{"compound": "tetragonal germanium disulfide (GeS2)", "space_group": "P4_2/nmc, #137", "method": "DFT-LDA", "remark": "doubtful: it includes the strain energy of another functional's geometry", "structural energy difference relative to the I-42d form [meV atom⁻¹]": 21.79}